With DFT-r2SCAN, we obtain for triclinic (P3N3Br6)(Br2) [P1, No. 1] a magnetization M of 0.0 μB/atom.
With r2SCAN+rVV10, we obtain for monoclinic K2SiS3 (potassium metathiosilicate) [C2/m, No. 12] a magnetization M of 0.0 μB/atom.
Calculations on monoclinic VSe4 [C2/c, No. 15] with r2SCAN+rVV10 yield a magnetization M of 0.2 μB/atom.
Calculations on monoclinic double perovskite La2MgHfO6 with DFT-PBE yield a magnetization M of 0.0 μB/atom.
With optB86b-vdW, we obtain for rocksalt caesium chloride a magnetization M of 0.0 μB/atom.
Calculations on CsFeO2 [Pnma] with r2SCAN+U+rVV10 yield a magnetization M of 0.0 μB/atom.
Calculations on orthorhombic Na2Si2O5 (disodium disilicate) [Ccc2, No. 37] with DFT-PBEsol yield a magnetization M of 0.0 μB/atom.
With DFT-r2SCAN, we obtain for Rb2Pb2Te3 [I213] a magnetization M of 0.0 μB/atom.
Calculations on tetragonal YbAu2 [I4/mmm, No. 139] with DFT-PBE yield a magnetization M of 0.0 μB/atom.
Calculations on monoclinic AuAc3O6 [P2/m, No. 10] with DFT-r2SCAN yield a magnetization M of 0.0 μB/atom.
Calculations on monoclinic Y4Ru5Ir3B8 [C2, No. 5] with DFT-PBE yield a magnetization M of 0.0 μB/atom.
Calculations on calcium metaborate-I with DFT-HSE06 yield a magnetization M of 0.0 μB/atom.